compound, space group, case, expt., theory, remark, result
alpha-magnesium metal, -, "(10-10) slab, film 11.0 angstroms in thickness", Mg (P63/mmc): mean surface energy 0.79 J/m², EAM (force field), -, surface energy 0.4 J/m2
YScAlN3, No. 156, -, -, DFT-PBE, doubtful: it includes the strain energy of another functional's geometry, formation energy -1.4 eV/atom